Calculations on a free-standing (100) film of 8 cation layers cut from rutile (P42/mnm) GeO2 (bare) with r2SCAN+rVV10 (remark: not checked against measurements; the k-mesh can miss a band edge) yield an average bulk-based EA of the two surfaces of 6.18 eV.